Computed values

DFT-r2SCAN gives Ni3AuInBi intermetallic [P-6m2] (using the Ni3CuInBi cell parameters) a density of states within about 0.2 eV of the Fermi level of 0.467 states/eV per atom.
HLE16 gives SrV3O8 [P21/m] a magnetic moment of 0.1 μB per atom.
DFT-r2SCAN predicts that Ba2NiPtRu2Ge4 [P-4m2] (+2.25% biaxial strain in the (001) plane) has a calculated band gap of 0.0 eV.
DFT-PBEsol predicts that calcium squarate [I41/amd] (uniaxially strained by +0.8% along [100]) (remark: doubtful) has a hole mass (harmonic mean over directions) of 2.870 m_e.
DFT-HSE06 predicts that WNi3 [Pm-3n] has a calculated band gap of 0.0 eV.
DFT-r2SCAN gives MnRhCoAl intermetallic [P-42m] a volume of 13 Å³ per atom.
DFT-HSE06 predicts that FeMgRbCsH6 [P3m1] (remark: doubtful) has an electron effective mass of 0.51 electron masses.
r2SCAN+rVV10 predicts that SnZrMoS6 [P3m1] has a density of states within about 0.2 eV of the Fermi level of 0.212 states/eV per atom.